Crystal  System  Functional  Remark  Result
a-HfO₂ slab with 6.7 surface OH per nm²  reaction WCl5 → WCl4* + Cl*, surface cell area 1.19 nm², p = 10 Pa  transition-state theory on rev-vdW-DF2//r2SCAN+rVV10  this method missed its lab check on sticking probabilities; a higher saddle may lie on the way; includes a rearrangement of the surface; one patch of a glass that a learned potential made; other bonds change too; the product can fall back, so it assumes a further step that takes 1 s  log10(r_net / s⁻¹) per site at 150 °C, competing reactions neglected 4.1; log10(r_net / s⁻¹) per site at 250 °C, competing reactions neglected 3.9; log10(r_net / s⁻¹) per site at 350 °C, competing reactions neglected 3.6; log10(r_net / s⁻¹) per site at 450 °C, competing reactions neglected 3.2
pristine Pt(111)  reaction HfCpCl3 → HfCl3* + C5H5* (HfCpCl3 = trichloro(cyclopentadienyl)hafnium), surface cell area 1.07 nm², p = 10 Pa  transition-state theory on optB88-vdW//r2SCAN+rVV10  r2SCAN+rVV10 missed its lab check on sticking probabilities; a lower path may exist; its electronic state is in doubt; the saddle covers only part of the step; with estimated vibrations  log10(r_net / s⁻¹) per site at 150 °C, competing reactions neglected 4.0; log10(r_net / s⁻¹) per site at 250 °C, competing reactions neglected 4.1; log10(r_net / s⁻¹) per site at 350 °C, competing reactions neglected 3.8; log10(r_net / s⁻¹) per site at 450 °C, competing reactions neglected 3.2
a-SiO₂ slab with 4.1 surface OH per nm²  reaction O-[C5H13O2Si]* + HfCp2Me2 → O-Hf(C5H5)2Me* + [C5H13O2Si]Me (HfCp2Me2 = bis(cyclopentadienyl)dimethylhafnium) at a full inhibitor layer of trimethoxy(propyl)silane (bound by Si(nPr)(OMe)3 + H* → SiC5H13O2* + CH4O; 2.8 per nm²), surface cell area 1.45 nm², p = 10 Pa  transition-state theory on optB88-vdW//r2SCAN+rVV10  not checked against measurements; from a constrained structure, not a true saddle; one patch of a glass that a learned potential made; the final products' energy is unknown; the slab has a lower form; with estimated vibrations  log10(r_net / s⁻¹) per site at 150 °C, competing reactions neglected -31.9; log10(r_net / s⁻¹) per site at 250 °C, competing reactions neglected -26.2; log10(r_net / s⁻¹) per site at 350 °C, competing reactions neglected -22.3
pristine W(110)  reaction C2H5O* → C2H4 + OH* at a full inhibitor layer of ethanol (bound by EtOH → C2H5O* + ½ H2; 6.7 per nm²), 1.48 nm² periodic slab model  transition-state theory on rev-vdW-DF2//r2SCAN+rVV10  r2SCAN+rVV10 missed its lab check on layers' densities and losses; the loss may only thin the layer; with estimated vibrations  log10(r_net / s⁻¹) per site at 150 °C, competing reactions neglected -5.7; log10(r_net / s⁻¹) per site at 250 °C, competing reactions neglected -2.1; log10(r_net / s⁻¹) per site at 350 °C, competing reactions neglected 0.5; log10(r_net / s⁻¹) per site at 450 °C, competing reactions neglected 2.3
β-Si₃N₄(0001) with 6.0 OH/nm² and 6.0 NH/nm²  reaction O-H* + Mo(MeCp)(CO)2(NO) → O-Mo(CO)2(NO)* + MeCpH (Mo(MeCp)(CO)2(NO) = dicarbonyl(methylcyclopentadienyl)(nitrosyl)molybdenum), surface cell area 1.50 nm², p = 10 Pa  transition-state theory on rev-vdW-DF2//r2SCAN+rVV10  this method missed its lab check on sticking probabilities; a higher saddle may lie on the way; an unconfirmed saddle; the slab has a lower form  log10(r_net / s⁻¹) per site at 150 °C, competing reactions neglected -12.2; log10(r_net / s⁻¹) per site at 250 °C, competing reactions neglected -10.3; log10(r_net / s⁻¹) per site at 350 °C, competing reactions neglected -8.9; log10(r_net / s⁻¹) per site at 450 °C, competing reactions neglected -7.9
bare TiN(100)  reaction [C2H3O2]* + Mo(MeCp)(CO)2(NO) → [C2H3O2]Mo(MeCp)(CO)(NO)* + CO (Mo(MeCp)(CO)2(NO) = dicarbonyl(methylcyclopentadienyl)(nitrosyl)molybdenum) at a full inhibitor layer of acetic acid (bound by AcOH → C2H3O2* + ½ H2; 5.6 per nm²), 1.78 nm² cell, gas at 10 Pa  transition-state theory on rev-vdW-DF2//r2SCAN+rVV10  not checked against measurements; a higher saddle may lie on the way; an unconfirmed saddle; its electronic state is in doubt; other bonds change too; with estimated vibrations  log10(r_net / s⁻¹) per site at 150 °C, competing reactions neglected -27.4; log10(r_net / s⁻¹) per site at 250 °C, competing reactions neglected -22.8; log10(r_net / s⁻¹) per site at 350 °C, competing reactions neglected -19.7
pristine Ru(0001)  reaction HfCp(NMe2)3 → Hf(C5H5)(NMe2)2* + NMe2* (HfCp(NMe2)3 = (cyclopentadienyl)tris(dimethylamido)hafnium) at a full inhibitor layer of 1-hexyne (bound by BuCCH → C6H9* + ½ H2; 6.3 per nm²), less one molecule per cell,, surface cell area 1.57 nm², p = 10 Pa  transition-state theory on rev-vdW-DF2//r2SCAN+rVV10  not checked against measurements; a structure isn't fully relaxed; a surface atom is drawn up, over an unknown barrier; from a constrained structure, not a true saddle; the final products' energy is unknown; with estimated vibrations  log10(r_net / s⁻¹) per site at 150 °C, competing reactions neglected -85.5; log10(r_net / s⁻¹) per site at 250 °C, competing reactions neglected -70.5; log10(r_net / s⁻¹) per site at 350 °C, competing reactions neglected -60.3
pristine Cu(110)  reaction H2 → H* + H*, surface cell area 1.08 nm², p = 10 Pa  transition-state theory on rev-vdW-DF2//r2SCAN+rVV10  r2SCAN+rVV10 missed its lab check on barriers; assumes that the H is carried off  log10(r_net / s⁻¹) per site at 150 °C, competing reactions neglected -2.3; log10(r_net / s⁻¹) per site at 250 °C, competing reactions neglected -1.3; log10(r_net / s⁻¹) per site at 350 °C, competing reactions neglected -0.5; log10(r_net / s⁻¹) per site at 450 °C, competing reactions neglected 0.0
amorphous Al2O3 with 7.2 OH per nm²  reaction C2H2N3* + H2 → triazole + H* at a full inhibitor layer of 1,2,4-triazole (bound by triazole + OH* → C2H2N3* + H2O; 2.7 per nm²), 1.11 nm² cell, gas at 10 Pa  transition-state theory on optB88-vdW//r2SCAN+rVV10  r2SCAN+rVV10 missed its lab check on layers' densities and losses; one patch of a glass that a learned potential made; the slab has a lower form  log10(r_net / s⁻¹) per site at 150 °C, competing reactions neglected -28.9; log10(r_net / s⁻¹) per site at 250 °C, competing reactions neglected -22.8; log10(r_net / s⁻¹) per site at 350 °C, competing reactions neglected -18.7; log10(r_net / s⁻¹) per site at 450 °C, competing reactions neglected -15.8
pristine Mo(110)  reaction C2H5S* → C2H4 + SH* at a full inhibitor layer of ethanethiol (bound by EtSH → C2H5S* + ½ H2; 5.9 per nm²), 1.54 nm² periodic slab model  transition-state theory on optB88-vdW//r2SCAN+rVV10  r2SCAN+rVV10 missed its lab check on layers' densities and losses; the loss may only thin the layer; with estimated vibrations  log10(r_net / s⁻¹) per site at 150 °C, competing reactions neglected -1.5; log10(r_net / s⁻¹) per site at 250 °C, competing reactions neglected 1.3; log10(r_net / s⁻¹) per site at 350 °C, competing reactions neglected 3.2; log10(r_net / s⁻¹) per site at 450 °C, competing reactions neglected 4.6
a-WO₃ surface (4.1 OH nm⁻²) representing the native oxide of tungsten  reaction MoCl5 → MoCl4* + Cl* at a full inhibitor layer of (dimethylamino)trimethylsilane (bound by SiMe3(NMe2) + H* → SiC3H9* + C2H7N; 2.7 per nm²), less one molecule per cell,, surface cell area 1.46 nm², p = 10 Pa  transition-state theory on r2SCAN+rVV10  not checked against measurements; from a constrained structure, not a true saddle; one patch of a glass that a learned potential made; the product can fall back, so it assumes a further step that takes 1 s; with estimated vibrations  log10(r_net / s⁻¹) per site at 250 °C, competing reactions neglected -4.3; log10(r_net / s⁻¹) per site at 400 °C, competing reactions neglected -6.4; log10(r_net / s⁻¹) per site at 550 °C, competing reactions neglected -7.6
Ge(100)-(2×1) with H-Ge-Ge-H surface dimers (one H per dimer atom)  reaction Ge-H* + SiH2Cl2 → Ge-Cl* + SiH3Cl, surface cell area 1.28 nm², p = 10 Pa  transition-state theory on rev-vdW-DF2//r2SCAN+rVV10  this method missed its lab check on sticking probabilities  log10(r_net / s⁻¹) per site at 150 °C, competing reactions neglected -11.0; log10(r_net / s⁻¹) per site at 250 °C, competing reactions neglected -8.7; log10(r_net / s⁻¹) per site at 350 °C, competing reactions neglected -7.2; log10(r_net / s⁻¹) per site at 450 °C, competing reactions neglected -6.1